Calculated properties

When the reaction C2H4(g) → C2H4* (addition to dangling bonds; one C atom bonds to each site) at the two atoms of one dimer (bare Ge and bare Ge) on Ge(001)-(2×1) with all other surface sites capped by Cl (2.56 nm² slab cell) is calculated with transition-state theory on HSE06-D3(BJ)//r2SCAN+rVV10 with a ωB97M-V cluster correction (remark: r2SCAN+rVV10 missed its lab check on barriers), the common logarithm of the barrier-crossing frequency per free site, in s⁻¹, from the gas at 1 Torr and 400 °C is 4.7, the common logarithm of the barrier-crossing frequency per free site, in s⁻¹, from the gas at 1 Torr and 500 °C is 4.3, the log10 k (s⁻¹) for barrier crossing from the adsorbed state, 300 °C is 7.5, the log10 k (s⁻¹) for barrier crossing from the adsorbed state, 400 °C is 8.2 and the log10 k (s⁻¹) for barrier crossing from the adsorbed state, 500 °C is 8.7.
We ran transition-state theory on HSE06-D3(BJ)//r2SCAN+rVV10 on the ligand transfer F* + Zn(CH3)2 → CH3* + ZnF(CH3), which hands CH3 to a top Si atom (originally bonded to 3 O and 1 F) on amorphous SiO2 surface with an F coverage of 4.1 nm⁻² (lateral cell area of 1.45 nm²) (remark: r2SCAN+rVV10 missed its lab check on barriers; one patch of a glass that a learned potential made; the surface is metastable, as it has a lower form) and found that its log10 of the gas-surface reaction rate per open site in s⁻¹ at 1 Torr and 150 °C, gas phase as the initial state is -13.1, its log10 of the gas-surface reaction rate per open site in s⁻¹ at 1 Torr and 250 °C, gas phase as the initial state is -10.3, its log10 of the gas-surface reaction rate per open site in s⁻¹ at 1 Torr and 350 °C, gas phase as the initial state is -8.4, its log10 k (k in s⁻¹) at 150 °C, starting from the adsorbed state is -7.0, its log10 k (k in s⁻¹) at 250 °C, starting from the adsorbed state is -3.5 and its log10 k (k in s⁻¹) at 350 °C, starting from the adsorbed state is -1.0.
When the etch step (*N)3SiF + HCl(g) → (*N)2SiClF + *NH (HCl breaking the Si-N back bond) on a-Si3N4 surface at coverages of 4.3 nm⁻² for NH2 and 4.3 nm⁻² for NH (attack on the 1.74 Å bond of the Si with pre-reaction bonds to F (1.61 Å) and N (1.74, 1.74, 1.75 Å), in a cell of 1.16 nm²) is calculated with transition-state theory on HSE06-D3(BJ)//r2SCAN+rVV10 (remark: r2SCAN+rVV10 missed its lab check on barriers; a higher saddle may lie on the way; its edge-sharing tetrahedra may be unusually reactive; one patch of a glass that a learned potential made; one site of one small amorphous model; the saddle covers only a later part of the step; the surface is metastable, as it has a lower form), the log10 of the elementary-step rate per free surface site in s⁻¹ from the gas at p = 1 Torr and T = 250 °C is -11.0 and the log10 of the elementary-step rate per free surface site in s⁻¹ from the gas at p = 1 Torr and T = 600 °C is -5.7.